| Crystal | Symmetry | Functional | D(E) averaged from about 0.4 eV below to about 0.4 eV above E_F [states/eV per atom] |
|---|---|---|---|
| tetragonal Au2 In1 Pd1 | P4/mmm | HISS | 0.317 |